Relaxed structures from a DFT study of these cases:
- a regular Si-Si bond with added N near the interface of SiO2 on Si(001)
- a regular Si-Si bond near the interface of SiO2 on Si(001)

They can include metastable forms and reference structures, such as a clean host or a free molecule. Learned potentials proposed many of the starting structures, and made any amorphous part.

A periodic cell (H6NO86Si166, charge +1), relaxed in r2SCAN:
259
Lattice="12.1738 0 0 0 12.1738 0 -0.3008 0.1299 29.8115" pbc="T T T"
Si 9.419 11.33 0.125
O 3.833 1.469 0.172
Si 7.083 7.248 0.224
N 8.391 6.165 0.432
Si 2.497 9.028 0.407
O 10.316 10.008 0.37
Si 2.3 0.966 0.54
Si 4.369 5.715 0.564
Si 11.827 7.685 0.598
Si 7.103 10.846 0.625
Si 5.294 2.049 0.652
Si 11.983 3.919 0.672
Si 9.662 3.183 0.824
O 10.091 0.206 1.144
Si 2.359 11.05 1.674
Si 8.61 5.012 1.776
Si 10.903 9.439 1.828
Si 1.19 2.5 1.934
Si 3.482 7.438 1.851
Si 7.102 8.868 1.891
Si 6.115 0.281 1.96
Si 4.878 3.91 1.961
Si -0.004 5.881 1.953
Si 9.78 1.392 2.248
Si 0.508 10.47 3.098
Si 4.196 11.657 3.143
Si 6.753 4.479 3.206
Si 5.307 8.111 3.222
Si 2.997 3.258 3.259
Si 10.294 5.604 3.315
Si 1.768 6.705 3.275
Si 9.045 9.144 3.251
Si 7.865 0.792 3.423
Si 11.669 1.873 3.464
Si 3.586 1.331 4.527
Si 1.121 8.628 4.516
Si 6.05 6.275 4.569
Si 4.766 9.902 4.621
Si 8.464 11.023 4.623
Si 7.275 2.66 4.673
Si 10.919 3.761 4.673
Si 2.41 4.986 4.708
Si 9.665 7.396 4.689
Si -0.008 12.161 4.69
Si 5.403 1.957 5.936
Si 2.938 9.232 5.944
Si 1.819 0.685 5.982
Si 9.099 3.167 6.042
Si 0.56 4.381 6.025
Si 4.261 5.606 5.987
Si 7.833 6.809 6.02
Si 11.522 8.04 5.979
Si 6.627 10.441 5.984
Si 10.288 11.619 6.006
Si 6.028 0.123 7.316
Si 9.684 1.299 7.35
Si 1.162 2.518 7.338
Si 4.816 3.754 7.34
Si 3.602 7.424 7.334
Si 8.456 4.981 7.386
Si -0.051 6.21 7.359
Si 7.234 8.629 7.379
Si 10.895 9.822 7.388
Si 2.387 11.043 7.352
Si 7.849 0.706 8.702
Si 11.51 1.917 8.707
Si 2.988 3.141 8.696
Si 6.629 4.338 8.732
Si 10.297 5.587 8.723
Si 1.785 6.791 8.707
Si 5.416 8.004 8.735
Si 0.554 10.458 8.724
Si 4.213 11.653 8.698
Si 9.066 9.209 8.751
Si -0.061 0.112 10.086
Si 3.586 1.308 10.057
Si 7.252 2.519 10.089
Si 10.915 3.748 10.077
Si 2.395 4.956 10.073
Si 6.007 6.153 10.106
Si 9.659 7.363 10.111
Si 1.152 8.609 10.058
Si 4.813 9.837 10.076
Si 8.453 11.062 10.076
Si 1.768 0.713 11.449
Si 5.409 1.898 11.424
Si 9.082 3.152 11.444
Si 0.591 4.326 11.439
Si 11.506 7.978 11.425
Si 2.977 9.195 11.409
Si 6.628 10.452 11.437
Si 10.278 11.682 11.435
Si 4.189 5.544 11.492
Si 7.837 6.728 11.485
Si 10.849 9.812 12.738
Si 2.35 11.009 12.741
Si 6.007 0.098 12.81
Si 9.697 1.35 12.81
Si 4.817 3.685 12.834
Si -0.014 6.148 12.78
Si 3.55 7.395 12.826
Si 7.201 8.597 12.76
Si 1.207 2.531 12.865
Si 8.461 4.907 12.899
Si 7.842 0.786 14.147
Si 5.393 8.011 14.144
Si 9.004 9.24 14.088
Si 0.517 10.359 14.062
Si 4.153 11.59 14.118
Si 11.522 1.953 14.196
Si 10.378 5.55 14.161
Si 1.753 6.735 14.228
Si 3.061 3.051 14.279
Si 6.594 4.255 14.265
Si 9.723 7.437 15.399
Si 8.381 11.098 15.417
Si -0.088 12.187 15.386
Si 5.988 6.191 15.473
Si 1.061 8.577 15.54
Si 4.785 9.808 15.532
Si 3.596 1.132 15.623
Si 10.956 3.765 15.631
Si 2.505 4.931 15.599
Si 7.164 2.42 15.746
Si 7.959 6.609 16.628
Si 10.296 11.472 16.697
Si 1.774 0.116 16.79
Si 2.845 9.368 16.81
Si 6.456 10.941 16.765
Si 8.921 3.579 16.87
Si 11.248 8.488 16.855
Si 5.547 1.053 16.994
Si 0.707 4.36 16.967
Si 4.319 5.592 17.003
O 8.327 5.09 17.125
O 10.753 9.991 17.227
O 2.344 10.842 17.308
H 4.807 4.358 17.692
O 0.461 5.789 17.714
H 10.055 0.184 17.866
O 7.852 7.64 17.886
O 1.221 0.749 18.188
O 1.073 3.337 18.188
O 3.077 8.434 18.155
O 6.897 10.169 18.163
O 9.29 3.109 18.399
O 11.304 7.855 18.358
Si 4.147 7.306 18.652
Si 7.03 8.681 18.797
Si 11.698 6.391 18.884
Si 1.571 2.061 19.044
O 10.386 5.475 19.032
O 5.539 8.083 18.961
Si 4.603 1.285 19.204
O 3.182 2.109 19.245
Si 9.688 4.135 19.596
O 4.368 11.951 19.819
O 3.725 6.722 20.139
O 5.596 2.105 20.192
O 7.825 8.785 20.196
O 0.327 6.498 20.261
O 0.768 1.957 20.448
O 8.376 4.584 20.399
O 10.754 3.404 20.534
H 2.197 10.855 20.556
O 6.051 5.682 20.796
O 10.561 0.843 21.103
O 7.945 1.366 21.069
H 2.477 7.862 21.136
O 8.78 11.062 21.142
Si 3.481 11.335 21.06
Si 11.519 2.156 21.187
Si 4.703 6.343 21.401
Si 6.517 1.972 21.511
Si 7.254 4.867 21.498
Si 8.137 9.633 21.531
Si 9.099 0.384 21.632
Si 0.575 6.973 21.775
O 4.233 10.13 21.846
O 1.868 7.933 21.88
O 3.26 0.369 22.126
O 6.726 3.462 22.113
O 5.083 7.681 22.22
O 6.753 9.802 22.335
O 4.001 5.239 22.352
O 11.5 7.805 22.354
O 9.165 8.884 22.506
O 5.786 1.045 22.636
O 0.734 5.6 22.631
O 7.793 5.778 22.728
Si 5.286 9.224 22.656
O 11.754 2.526 22.75
O 9.01 0.49 23.248
Si 4.243 1.116 23.163
O 3.825 2.671 23.161
O 9.955 4.43 23.199
Si 10.331 8.209 23.365
Si 3.857 4.213 23.594
Si 8.956 5.537 23.819
Si 10.983 3.385 23.885
O 9.741 6.907 24.129
Si 1.037 5.252 24.171
O 2.454 4.515 24.333
O 5.146 9.316 24.286
O 10.878 9.2 24.528
O 4.101 0.385 24.61
Si 9.779 0.815 24.615
O 11.214 12.259 24.554
O -0.105 4.237 24.74
O 5.047 4.423 24.689
O 10.085 2.397 24.813
O 1.076 6.654 24.976
O 1.574 11.787 25.09
O 8.36 4.981 25.204
O 4.868 6.938 25.232
Si 5.497 8.384 25.557
Si 0.107 12.036 25.73
Si 3.013 12.179 25.742
O 8.898 0.225 25.837
Si 4.997 5.48 25.912
O 7.11 8.312 25.888
Si 11.046 9.276 26.135
Si 1.163 7.324 26.439
O 2.329 8.449 26.486
O 11.731 10.706 26.528
O 0.242 1.246 26.611
O 2.843 1.303 26.704
Si 7.824 4.923 26.702
O -0.233 8.074 26.725
O 3.397 10.931 26.689
O 3.749 5.104 26.845
O 6.345 5.563 26.808
O 9.569 9.018 26.798
O 4.864 8.884 26.967
Si 7.989 9.01 27.046
O 7.608 3.399 27.151
O 7.506 10.538 27.199
Si 8.258 11.993 27.247
Si 3.362 9.427 27.256
Si 1.516 1.857 27.455
O 1.406 6.12 27.5
O 1.736 3.473 27.606
O 8.895 5.733 27.652
O 7.194 0.918 27.754
Si 2.466 4.923 27.795
Si 7.315 2.407 28.381
O 9.394 11.891 28.393
O 7.831 8.022 28.487
O 3.055 9.396 28.843
O 1.265 1.167 28.9
Si 9.008 6.767 28.882
H -0.085 4.327 29.085
O 5.92 2.648 29.178
O 10.468 7.348 29.185
H 5.984 10.716 29.224
O 8.594 2.603 29.349
O 3.033 5.172 29.297
O 5.406 6.606 29.65
O 0.725 8.513 29.781

A periodic cell (H6NO86Si166, charge +1), relaxed in r2SCAN:
259
Lattice="12.1738 0 0 0 12.1738 0 -0.3008 0.1299 29.8115" pbc="T T T"
Si 6.763 5.462 0.068
Si 9.432 11.278 0.082
O 3.815 1.345 0.172
Si 2.459 8.972 0.42
Si 2.258 0.908 0.507
Si 5.31 1.836 0.638
Si 4.041 5.498 0.633
O 10.563 10.237 0.559
Si 7.219 10.444 0.571
Si 11.965 3.961 0.708
N 8.002 6.791 0.738
Si 11.774 7.73 0.701
Si 9.605 3.403 0.85
O 9.792 0.459 0.875
Si 2.341 10.993 1.688
Si 7.403 8.356 1.758
Si 1.151 2.454 1.906
Si 8.532 5.209 1.906
Si 3.434 7.354 1.881
Si 6.161 12.159 1.876
Si 4.836 3.721 1.968
Si -0.017 5.898 2
Si 10.983 9.491 1.977
Si 9.65 1.463 2.165
Si 5.425 7.918 3.096
Si 4.214 11.544 3.117
Si 6.681 4.407 3.25
Si 0.574 10.441 3.214
Si 2.958 3.136 3.287
Si 1.749 6.677 3.347
Si 9.08 9.077 3.295
Si 7.819 0.698 3.379
Si 11.597 1.803 3.386
Si 10.307 5.635 3.397
Si 3.583 1.218 4.533
Si 4.84 9.753 4.524
Si 10.883 3.69 4.648
Si 6.014 6.186 4.617
Si 1.14 8.581 4.604
Si 8.457 10.97 4.621
Si 7.239 2.554 4.661
Si 2.396 4.906 4.717
Si -0.031 12.156 4.71
Si 9.695 7.39 4.787
Si 5.376 1.886 5.949
Si 3.013 9.148 5.936
Si 1.811 0.631 5.998
Si 9.069 3.093 6.027
Si 0.533 4.311 6.021
Si 4.229 5.531 6.027
Si 7.824 6.749 6.04
Si 6.621 10.37 5.968
Si 10.277 11.564 6.014
Si 11.546 8.003 6.066
Si 6.015 0.051 7.315
Si 2.404 10.972 7.338
Si 9.669 1.243 7.355
Si 1.158 2.467 7.352
Si 4.804 3.683 7.363
Si 8.445 4.912 7.39
Si -0.052 6.136 7.387
Si 3.601 7.358 7.368
Si 7.225 8.574 7.39
Si 10.891 9.791 7.43
Si 7.834 0.649 8.706
Si 11.499 1.865 8.713
Si 2.974 3.095 8.721
Si 6.62 4.283 8.745
Si 10.283 5.526 8.736
Si 1.778 6.734 8.736
Si 0.569 10.409 8.735
Si 4.202 11.606 8.709
Si 5.414 7.952 8.759
Si 9.053 9.162 8.768
Si -0.058 0.067 10.094
Si 3.575 1.262 10.075
Si 7.243 2.465 10.1
Si 10.906 3.695 10.093
Si 2.392 4.909 10.104
Si 6.004 6.103 10.124
Si 9.648 7.313 10.123
Si 1.139 8.559 10.077
Si 4.803 9.792 10.092
Si 8.439 11.015 10.091
Si 5.399 1.859 11.439
Si 11.491 7.934 11.445
Si 2.964 9.156 11.424
Si 10.273 11.637 11.439
Si 1.756 0.678 11.468
Si 9.071 3.108 11.459
Si 0.578 4.286 11.459
Si 4.185 5.505 11.515
Si 7.828 6.687 11.503
Si 6.616 10.415 11.457
Si 5.996 0.065 12.83
Si 9.687 1.304 12.817
Si -0.029 6.107 12.805
Si 3.54 7.362 12.842
Si 7.191 8.56 12.779
Si 10.839 9.776 12.755
Si 2.339 10.975 12.755
Si 1.192 2.497 12.887
Si 4.814 3.647 12.852
Si 8.452 4.87 12.916
Si 8.995 9.211 14.109
Si 0.508 10.333 14.079
Si 4.137 11.564 14.134
Si 7.833 0.763 14.164
Si 11.5 1.915 14.211
Si 10.36 5.516 14.19
Si 1.743 6.706 14.245
Si 5.376 7.991 14.162
Si 3.052 3.021 14.291
Si 6.585 4.233 14.287
Si 9.722 7.415 15.429
Si 8.366 11.074 15.432
Si -0.095 12.159 15.409
Si 5.973 6.176 15.492
Si 3.583 1.108 15.639
Si 2.5 4.901 15.609
Si 1.056 8.556 15.556
Si 4.769 9.789 15.553
Si 10.918 3.715 15.653
Si 7.156 2.403 15.768
Si 7.941 6.615 16.649
Si 10.279 11.455 16.71
Si 1.765 0.103 16.821
Si 2.83 9.351 16.838
Si 6.436 10.937 16.777
Si 8.885 3.576 16.927
Si 0.676 4.327 16.941
Si 11.251 8.48 16.88
Si 5.533 1.053 17.009
Si 4.306 5.572 17.024
O 8.293 5.092 17.136
O 10.735 9.976 17.247
O 2.323 10.823 17.339
O 0.378 5.78 17.613
H 4.802 4.34 17.71
H 10.037 0.176 17.874
O 7.841 7.651 17.905
O 1.228 0.762 18.211
O 1.037 3.353 18.203
O 3.063 8.411 18.179
O 6.868 10.174 18.179
O 11.352 7.87 18.391
O 9.203 3.161 18.484
Si 4.14 7.288 18.677
Si 7.013 8.69 18.816
Si 11.703 6.373 18.851
O 10.347 5.524 19.026
O 5.529 8.075 18.973
Si 1.563 2.088 19.059
Si 4.594 1.337 19.217
O 3.175 2.163 19.241
Si 9.666 4.201 19.65
O 4.345 12.01 19.835
O 5.581 2.164 20.205
O 0.425 6.369 20.176
O 3.735 6.697 20.165
O 7.805 8.828 20.212
O 0.775 1.99 20.472
O 10.788 3.472 20.52
O 8.438 4.682 20.56
H 2.162 10.954 20.593
O 6.094 5.738 20.868
O 7.953 1.461 21.041
O 10.558 0.908 21.098
H 2.45 7.922 21.126
O 8.717 11.147 21.131
Si 3.466 11.394 21.081
Si 11.52 2.219 21.195
Si 4.714 6.361 21.439
Si 6.519 2.026 21.514
Si 8.115 9.702 21.534
Si 9.086 0.461 21.616
Si 7.267 4.922 21.622
Si 0.566 6.926 21.68
O 1.786 7.973 21.821
O 4.221 10.154 21.802
O 11.382 7.676 22.111
O 3.291 0.403 22.181
O 6.713 3.498 22.159
O 5.049 7.719 22.235
O 4.039 5.25 22.402
O 6.738 9.823 22.363
O 9.197 8.998 22.482
O 5.821 1.065 22.63
O 0.763 5.611 22.611
O 11.723 2.634 22.75
Si 5.254 9.265 22.654
O 7.708 5.793 22.924
O 9.006 0.592 23.23
Si 4.297 1.136 23.206
O 3.878 2.691 23.234
Si 10.385 8.238 23.229
O 9.883 4.514 23.34
Si 3.873 4.235 23.652
Si 10.976 3.473 23.916
Si 8.932 5.658 23.975
O 9.752 7.031 24.106
Si 1.052 5.302 24.161
O 2.451 4.539 24.35
O 11.17 9.19 24.282
O 5.043 9.369 24.27
O 11.275 0.147 24.404
Si 9.846 0.88 24.565
O 4.198 0.397 24.655
O 10.133 2.448 24.84
O -0.098 4.317 24.753
O 5.006 4.469 24.802
O 1.095 6.711 24.945
O 1.651 11.884 24.956
O 4.746 6.994 25.25
O 8.449 5.288 25.476
Si 5.422 8.437 25.539
Si 0.168 12.068 25.578
Si 3.043 12.212 25.73
O 9.047 0.294 25.823
O 7.041 8.368 25.78
Si 11.1 9.334 25.897
Si 4.88 5.564 25.985
O 9.537 9.269 26.3
O 11.839 10.715 26.341
Si 1.081 7.357 26.424
O 0.242 1.226 26.535
O 2.245 8.474 26.535
O 11.836 8.098 26.645
O 2.845 1.339 26.687
O 3.294 10.963 26.72
Si 8.013 9.182 26.793
Si 7.717 5.11 26.887
O 6.218 5.712 26.892
O 4.801 8.942 26.949
O 7.435 10.69 26.906
O 3.651 5.176 26.952
O 7.486 3.545 27.176
Si 8.323 12.023 27.168
Si 3.3 9.45 27.275
Si 1.481 1.847 27.403
O 1.604 3.47 27.5
O 1.267 6.134 27.48
O 7.394 1.017 27.759
Si 2.294 4.914 27.788
O 8.54 5.888 28.098
O 8.038 8.457 28.27
O 9.405 11.649 28.314
Si 7.329 2.496 28.39
O 1.244 1.165 28.859
O 3.012 9.392 28.868
Si 8.724 7.216 29.049
H -0.145 4.365 29.111
O 5.899 2.493 29.171
H 6.1 10.428 29.154
O 8.573 2.876 29.346
O 2.687 5.009 29.365
O 10.265 7.485 29.419
O 5.048 6.367 29.68
O 0.672 8.483 29.807

A periodic cell (H6NO86Si166, charge +1), relaxed in r2SCAN:
259
Lattice="12.1738 0 0 0 12.1738 0 -0.3008 0.1299 29.8115" pbc="T T T"
O 5.661 6.305 0.002
Si 9.4 11.292 0.114
O 3.819 1.435 0.166
N 8.395 6.198 0.428
Si 2.487 9.007 0.403
O 10.319 9.991 0.379
Si 2.28 0.946 0.525
Si 6.966 7.077 0.524
Si 11.815 7.662 0.592
Si 7.084 10.776 0.6
Si 5.283 2.001 0.652
Si 11.977 3.905 0.68
Si 4.248 5.614 0.654
Si 9.657 3.168 0.803
O 10.034 0.183 1.142
Si 2.333 11.028 1.671
Si 8.62 5.003 1.758
Si 10.89 9.412 1.834
Si 6.099 0.221 1.947
Si 1.167 2.467 1.936
Si 3.433 7.414 1.882
Si 4.83 3.825 2.01
Si 12.149 5.867 1.963
Si 7.055 8.861 1.977
Si 9.742 1.377 2.238
Si 0.485 10.449 3.108
Si 4.168 11.632 3.146
Si 6.729 4.472 3.192
Si 2.953 3.205 3.3
Si 10.276 5.59 3.326
Si 1.727 6.69 3.308
Si 5.245 8.087 3.275
Si 9.035 9.13 3.276
Si 7.833 0.771 3.418
Si 11.635 1.847 3.459
Si 1.088 8.615 4.54
Si 3.557 1.29 4.554
Si 6.021 6.247 4.588
Si 8.439 11.013 4.637
Si 7.249 2.645 4.667
Si 10.895 3.737 4.675
Si 2.381 4.961 4.724
Si 9.642 7.375 4.708
Si 4.722 9.894 4.651
Si -0.036 12.142 4.697
Si 5.38 1.941 5.944
Si 1.787 0.655 6.001
Si 9.073 3.145 6.043
Si 0.531 4.358 6.038
Si 4.232 5.579 6.005
Si 7.807 6.789 6.033
Si 11.494 8.022 6.002
Si 2.902 9.215 5.971
Si 6.6 10.424 5.996
Si 10.264 11.601 6.019
Si 6.008 0.108 7.327
Si 3.578 7.402 7.349
Si 9.66 1.282 7.36
Si 1.138 2.497 7.351
Si 4.793 3.731 7.356
Si 8.433 4.958 7.395
Si -0.075 6.188 7.374
Si 7.209 8.611 7.39
Si 10.867 9.805 7.405
Si 2.355 11.023 7.379
Si 7.828 0.689 8.714
Si 11.486 1.9 8.72
Si 2.964 3.122 8.711
Si 6.607 4.319 8.744
Si 10.273 5.568 8.736
Si 1.761 6.77 8.722
Si 5.392 7.986 8.748
Si 0.524 10.438 8.746
Si 4.191 11.639 8.711
Si 9.039 9.191 8.764
Si -0.085 0.097 10.102
Si 3.565 1.292 10.072
Si 7.234 2.502 10.102
Si 10.893 3.732 10.091
Si 2.374 4.938 10.088
Si 5.988 6.137 10.118
Si 9.637 7.346 10.124
Si 1.129 8.59 10.074
Si 4.793 9.822 10.088
Si 8.431 11.044 10.089
Si 5.391 1.883 11.436
Si 11.484 7.96 11.441
Si 2.956 9.18 11.421
Si 10.255 11.664 11.448
Si 1.746 0.697 11.462
Si 9.062 3.138 11.458
Si 0.57 4.31 11.453
Si 4.17 5.53 11.505
Si 7.816 6.714 11.499
Si 6.608 10.436 11.452
Si 5.99 0.084 12.823
Si 9.676 1.333 12.819
Si 4.804 3.671 12.843
Si -0.032 6.133 12.796
Si 3.533 7.383 12.838
Si 7.184 8.583 12.777
Si 10.831 9.797 12.754
Si 2.331 10.995 12.754
Si 1.188 2.516 12.878
Si 8.443 4.895 12.913
Si 8.989 9.225 14.107
Si 0.501 10.347 14.077
Si 4.136 11.578 14.129
Si 7.825 0.775 14.159
Si 11.501 1.933 14.204
Si 10.36 5.538 14.177
Si 1.738 6.724 14.24
Si 5.374 8.001 14.159
Si 3.048 3.037 14.284
Si 6.577 4.247 14.279
Si 9.713 7.425 15.423
Si 8.367 11.087 15.43
Si -0.102 12.174 15.403
Si 5.972 6.184 15.49
Si 4.769 9.8 15.547
Si 3.584 1.122 15.632
Si 10.934 3.742 15.635
Si 2.499 4.917 15.601
Si 1.049 8.567 15.555
Si 7.149 2.412 15.756
Si 7.944 6.603 16.647
Si 10.28 11.461 16.713
Si 1.764 0.113 16.804
Si 2.83 9.363 16.828
Si 6.441 10.936 16.776
Si 8.903 3.571 16.885
Si 0.69 4.343 16.948
Si 11.242 8.481 16.879
Si 5.534 1.051 17.004
Si 4.303 5.585 17.02
O 8.307 5.082 17.135
O 10.735 9.98 17.247
O 2.325 10.836 17.324
O 0.424 5.792 17.646
H 4.793 4.351 17.706
H 10.038 0.176 17.88
O 7.84 7.635 17.905
O 1.224 0.762 18.197
O 1.056 3.352 18.196
O 3.063 8.428 18.172
O 6.883 10.165 18.173
O 9.272 3.109 18.416
O 11.324 7.855 18.385
Si 4.135 7.301 18.671
Si 7.019 8.68 18.813
Si 11.71 6.372 18.864
O 10.385 5.475 19.022
O 5.527 8.081 18.972
Si 1.569 2.079 19.05
Si 4.599 1.309 19.214
O 3.181 2.138 19.245
Si 9.683 4.144 19.603
O 4.353 11.978 19.827
O 5.598 2.125 20.198
O 0.399 6.409 20.209
O 3.718 6.717 20.158
O 7.816 8.799 20.209
O 8.383 4.612 20.413
O 0.773 1.972 20.456
O 10.754 3.414 20.534
H 2.181 10.905 20.592
O 6.056 5.699 20.806
O 10.571 0.854 21.111
O 7.965 1.41 21.057
H 2.456 7.907 21.144
O 8.752 11.095 21.138
Si 3.48 11.36 21.078
Si 11.522 2.173 21.193
Si 4.706 6.35 21.417
Si 6.533 1.998 21.509
Si 7.261 4.892 21.513
Si 8.135 9.658 21.538
Si 9.1 0.41 21.632
Si 0.578 6.921 21.724
O 4.237 10.132 21.819
O 1.811 7.955 21.858
O 6.732 3.484 22.121
O 3.295 0.379 22.166
O 5.078 7.693 22.227
O 11.422 7.677 22.219
O 4.021 5.245 22.38
O 6.756 9.804 22.356
O 9.194 8.937 22.5
O 5.825 1.055 22.634
O 0.787 5.579 22.615
O 11.755 2.562 22.75
O 7.791 5.803 22.745
Si 5.279 9.238 22.657
O 9.007 0.525 23.247
Si 4.293 1.126 23.189
O 3.874 2.68 23.194
O 9.964 4.482 23.214
Si 10.367 8.201 23.3
Si 3.884 4.221 23.626
Si 8.956 5.58 23.841
Si 10.99 3.426 23.885
O 9.733 6.96 24.134
Si 1.066 5.257 24.166
O 5.102 9.341 24.279
O 2.473 4.508 24.357
O 11.081 9.177 24.383
O 11.239 0.131 24.501
O 4.179 0.398 24.642
Si 9.8 0.853 24.602
O -0.09 4.264 24.741
O 5.058 4.447 24.734
O 10.093 2.435 24.808
O 1.106 6.666 24.954
O 1.633 11.871 25.007
O 8.364 5.023 25.227
O 4.857 6.966 25.246
Si 5.5 8.416 25.546
Si 0.161 12.076 25.65
Si 3.049 12.202 25.737
O 8.949 0.274 25.844
O 7.117 8.356 25.805
Si 4.997 5.519 25.944
Si 11.13 9.31 25.997
Si 1.166 7.332 26.421
O 11.838 10.718 26.42
O 2.34 8.444 26.49
O 9.608 9.165 26.528
O 0.27 1.262 26.569
O 2.872 1.316 26.714
Si 7.815 4.949 26.724
O -0.229 8.093 26.681
O 3.355 10.94 26.695
O 6.346 5.615 26.835
O 3.757 5.142 26.895
Si 8.061 9.05 26.925
O 4.873 8.92 26.959
O 7.555 3.418 27.142
O 7.518 10.564 27.119
Si 8.27 12.003 27.221
Si 3.364 9.432 27.256
Si 1.527 1.864 27.436
O 1.387 6.126 27.489
O 1.728 3.481 27.58
O 7.2 0.922 27.74
O 8.885 5.708 27.701
Si 2.442 4.931 27.796
O 8.021 8.13 28.321
Si 7.302 2.41 28.366
O 9.382 11.87 28.393
Si 8.972 6.858 28.838
O 3.056 9.381 28.848
O 1.253 1.177 28.882
H -0.086 4.317 29.096
O 5.919 2.624 29.198
O 10.473 7.328 29.188
H 5.963 10.63 29.206
O 8.595 2.613 29.319
O 2.946 5.138 29.33
O 0.716 8.492 29.784
